Calculated properties

An O atom (bonded to H and O; donating an H bond to O) of intact adsorbed H2O2 on hydroxylated (001) surface of anatase TiO2 with 4.7 terminal OH groups per nm² (coverage 0.78 per nm²) was studied in PBEsol ΔSCF on r2SCAN+rVV10 geometries (remark: not checked against measurements; the real surface's full reconstruction is left out; less sure, as electrons probably drifted into a level that the hole pulls down), where its O 1s BE shift (ref. O bound to H and O in H2O2 gas) equals -1.74 eV.
An O atom (bonded to 3 Al at 1.80 to 1.81 Å; 2.7 Å from the defect's centre; 0.5 Å into the amorphous Al2O3 from the interface) at interstitial H (charge -1; 1.4 Å into the amorphous SiO2 from the interface) in a stack of a-Al2O3/a-SiO2 stack was studied in r2SCAN ΔSCF on HSE06 geometries (remark: atoms' shifts narrowly missed their lab check; one small model of the interface), where its O 1s binding energy shift relative to the average inside the defect-free amorphous Al2O3 equals 0.00 eV.
Within r2SCAN ΔSCF, Ge on La's site next to a vacancy of La in hexagonal La2O3 in P-3m1 (charge -2, atom: O with 3 La at 2.28 to 2.30 Å, 2.5 Å from the defect) (remark: such values missed their lab check) is found to have an O 1s BE shift referenced to the same crystallographic site in the pristine host of -0.59 eV, an O 1s core-level shift with respect to the site-averaged pristine bulk value of -0.46 eV, an initial-state O 1s binding-energy shift with respect to the corresponding site in the pristine crystal of -0.56 eV and a final-state term of the O 1s CLS (referenced to the equivalent site in the defect-free bulk) of -0.03 eV.
An O atom (neighbours Zn at 1.87 Å (which has 3 O), Zn at 1.96 Å (4 O), Zn at 1.97 Å (5 O), In at 2.26 Å (5 O); 2.96 Å from the defect) at an O vacancy (charge +2; the missing O was bonded to 1 Ga and 2 Zn; nearest metals Zn at 2.4 Å, Zn at 2.5 Å, Ga at 3.0 Å, Zn at 3.1 Å and Ga at 3.3 Å) in amorphous indium gallium zinc oxide with an atomic ratio of In:Ga:Zn = 1:1:2 was studied in r2SCAN ΔSCF (remark: not checked against measurements; a learned potential made the glass; without the cell's charged background, about 0.2 eV higher per unit of positive charge), where its O 1s core-level binding energy shift relative to the O average in the defect-free film equals 0.51 eV.